{"compound": "aluminum nitride", "system": "Mg_Al center, spin magnetic moments of 1 and 0 μB in charge states 0 and -1, respectively", "method": "HISS", "remark": "such values missed their lab check", "structural relaxation energy of the q = 0 state from the atomic positions of the q = -1 state [eV]": 0.84, "Huang–Rhys factor on the q = 0 potential energy surface, starting from the q = -1 structure": 14, "effective phonon frequency ħΩ for charge state 0 in the 0/-1 configuration coordinate diagram [meV]": 55, "structural relaxation energy of the q = -1 state from the atomic positions of the q = 0 state [eV]": 1.02, "Huang–Rhys factor on the q = -1 potential energy surface, starting from the q = 0 structure": 14, "effective phonon frequency ħΩ for charge state -1 in the 0/-1 configuration coordinate diagram [meV]": 65}